With r2SCAN, we obtain for Zn on Ga's site with added H near the interface of Al2O3 on cation-terminated In0.5Ga0.5As(001) (3.4 Å beneath interface 1 in In₀.₅Ga₀.₅As, upper cation-terminated (001) In₀.₅Ga₀.₅As–Al₂O₃ interface) (remark: one site in one model; not checked against measurements) a binding energy (positive if bound) relative to interstitial H 7.3 Å into the In0.5Ga0.5As (Fermi level at the VBM of In0.5Ga0.5As) of 0.72 eV, a binding energy (positive if bound) relative to interstitial H 7.3 Å into the In0.5Ga0.5As (Fermi level at mid-gap of In0.5Ga0.5As) of 0.72 eV and a binding energy (positive if bound) relative to interstitial H 7.3 Å into the In0.5Ga0.5As (Fermi level at the CBM of In0.5Ga0.5As) of 0.72 eV.